DFT results

* tetragonal Hf₄ZrCN₄ (I4mm, No. 107), As at the N position (site 1 of 4), substituted fraction x = 1/20: r²SCAN+D3(BJ)-ATM density of electronic states g(E) within roughly 0.4 eV on either side of the Fermi level 0.262 states/eV per atom